Calculated properties

methylated amorphous SiO2 (a model of SiOCH), with 2.8 Si-CH3 and 1.4 OH per nm², TaCl5 adsorbed, 1.45 nm² cell
functional: transition-state theory on ωB97M-V//r2SCAN+rVV10
remark: not checked against measurements; one patch of a glass that a learned potential made; the slab may have a lower form
Arrhenius Ea for molecular desorption at 250 °C: 0.95 eV
150 °C rate constant for desorption as the intact molecule, as log10(k/s⁻¹): 6.2
250 °C rate constant for desorption as the intact molecule, as log10(k/s⁻¹): 8.4
350 °C rate constant for desorption as the intact molecule, as log10(k/s⁻¹): 9.9
450 °C rate constant for desorption as the intact molecule, as log10(k/s⁻¹): 10.9